Calculated properties

With PBEsol, we obtain for HfZr6In (P-6m2, No. 187) an E_form of -0.1 eV per atom.

Calculations on TaNbB3 (Amm2, No. 38) (1/1 superlattice) with r2SCAN-L (remark: doubtful: it includes the strain energy of another functional's geometry) yield an E_form of -0.7 eV per atom.

With r2SCAN, we obtain for TaIr2Co (Ama2) an E_form of -0.5 eV per atom.

Calculations on InBiTe2 (R-3m, No. 166) with LDA yield an E_form of -0.2 eV per atom.

With r2SCAN, we obtain for WIr2Ga (P4/mmm, No. 123) an E_form of -0.4 eV per atom.

Calculations on Lu6Al2CO (P4/mmm, No. 123) (2/2 superlattice) with SevenNet-l3i5 (machine-learned potential) yield an E_form of -1.0 eV per atom.

With SG4, we obtain for Ca4AgAuN2 (Amm2, No. 38) (1/1 superlattice) an E_form of -0.7 eV per atom.

With MS-PBEl, we obtain for BaSrAu2Si2 (P-6m2) (1 + 1 superlattice) (remark: doubtful: it includes the strain energy of another functional's geometry) an E_form of -0.6 eV per atom.

Calculations on TaMo3 (Fm-3m) with PET-OMAD-S (machine-learned potential) yield an E_form of -0.1 eV per atom.

Calculations on TiMoSe2Te2 (P3m1) with OFR2 (remark: doubtful: it includes the strain energy of another functional's geometry) yield an E_form of -0.7 eV per atom.

With HSE06, we obtain for BaPbZn2Sb2F2 (P4mm, No. 99) (1/1 superlattice) (remark: doubtful: it includes the strain energy of another functional's geometry) an E_form of -1.4 eV per atom.

With MACE-MPA-0 (machine-learned potential), we obtain for SrCoPdGa (P21/m, No. 11) (2/2 superlattice) an E_form of -0.4 eV per atom.